DFT results

Mg<sub>3</sub>P<sub>2</sub>(110) [Ia-3] covered by LiGa(110) [Fd-3m]; r2SCAN+rVV10 with HSE06 band edges (remark: this method failed a lab check: a barrier's change between two metals on one substrate); electron barrier height: -0.09 eV; hole barrier height: 2.32 eV
As in place of Si at the interface of ScSi(010) on Si(001), 1.69×10¹⁴ per cm²; DFT-HSE06 (remark: a lone dopant may differ; an idealized interface; the same calculation in r2SCAN failed its lab check); energy with respect to the main interfacial site when replacing Si in the silicon interior: 1.64 eV; energy at the substitutional site in the third Si atomic layer relative to the main interface site: 1.65 eV; energy difference ΔE for Si-site substitution in the first Si atomic layer, measured from the main interface site: 0.00 eV; site energy when replacing silicon in the interior of ScSi, with the main interface site taken as zero: 0.47 eV
MoSi2 on Si(110), with segregated Te; r2SCAN with HSE06 band edges (remark: this method failed its lab check); electron barrier height: 0.27 eV; hole barrier height: 0.85 eV
sulfur replacing silicon at the interface between CoSi<sub>2</sub>(110) and Si(110), areal density 1.59 × 10¹⁴ cm⁻²; DFT-r2SCAN (remark: an idealized interface; this method failed its lab check); electron Schottky barrier height: 0.25 eV; hole barrier height: 0.53 eV
BaGe deposited on 3C-SiC(110); r2SCAN with HSE06 band edges (remark: this method failed its lab check); electron barrier height: 0.95 eV; hole barrier height: 1.27 eV
Ba<sub>2</sub>ZnO<sub>3</sub>(001) [C2/c] with a CaAl<sub>4</sub>O<sub>7</sub>(100) [C2/c] overlayer; r2SCAN+rVV10 with HSE06 band edges; valence band discontinuity ΔE<sub>v</sub> (positive if higher in CaAl<sub>4</sub>O<sub>7</sub>): -1.20 eV; conduction band discontinuity ΔE<sub>c</sub> (positive if higher in CaAl<sub>4</sub>O<sub>7</sub>): 0.21 eV
Pd(001) contact on GaAs(001) with As replaced by C at the interface, areal density 0.78 × 10¹⁴ cm⁻²; DFT-r2SCAN (remark: an idealized interface; this method failed its lab check on Si and Ge); change in electron barrier height upon doping: 0.04 eV
Pnma CaZrO3(010) on Fm-3m Ag(100); r2SCAN+rVV10 (remark: this method missed its lab check); out-of-plane static dielectric constant of the film material (bulk value): 49.4; ion-clamped dielectric constant of the film's bulk crystal perpendicular to the film plane: 4.23
FeP<sub>2</sub>(010) [Pnnm] covered by LuRh<sub>2</sub>(110) [Fd-3m]; r2SCAN+rVV10 (remark: this method failed a lab check: work of separation); interface separation energy: 3.36 J/m2
InSe/SnS<sub>2</sub> van der Waals heterostructure; r2SCAN+rVV10; interlayer binding energy: 11.86 meV Å⁻²; d<sub>interlayer</sub>: 3.45 Å; interface dipole (ID): -0.004 eV
GeSe(001) [Pnma] covered by ZrSiS(001) [P4/nmm]; r2SCAN+rVV10; smallest cross-interface atomic separation: 2.84 Å; dipole-induced potential shift at the interface: 0.51 eV
W(110)/Sr-terminated cubic perovskite-structured SrVO<sub>3</sub>(001); r2SCAN+rVV10 (remark: the interface didn't stay intact); work of interfacial separation per unit area: 1.35 J/m2; work of adhesion (limited to the metal's work of cohesion): 1.35 J/m2; wetting angle θ: 131 degrees; vertical distance across the interface: 2.28 Å